| Compound | Space group | Theory | dν/dP of the highest-wavenumber mode [cm-1/GPa] | −d ln ω_max/d ln V | Lowest Grüneisen parameter among modes from 50 cm-1 upward | Bulk modulus B [GPa] |
|---|---|---|---|---|---|---|
| SmCdGa | P-62m | r2SCAN | 3.7 | 1.56 | 1.4 | 71 |
| ZrIr₃B₄ | P6₃/m, hexagonal | r2SCAN | 4.0 | 1.32 | 1.08 | 276 |